Computed values

- LiBa4Sb3O12 (Im-3m): DFT-r2SCAN formation enthalpy -2.38 eV/atom
- manganese antimonide (Mn3Sb2) (P4_2/nmc, no. 137): DFT-r2SCAN formation enthalpy -0.13 eV/atom